{"compound": "Ba2ScP2", "space_group": "C2/c", "system": "neutral P vacancy, 30-atom cell", "method": "HSE03", "average DOS within approximately ±0.4 eV of the Fermi level [states/eV per atom]": 0.639}
{"compound": "VRu4Si3", "space_group": "P4/mmm", "method": "OFR2", "average DOS within approximately ±0.4 eV of the Fermi level [states/eV per atom]": 0.443, "spin polarisation of the electronic states near the Fermi level [%]": 63.90, "maximum spin magnetic moment on a single atom [μB]": 0.980}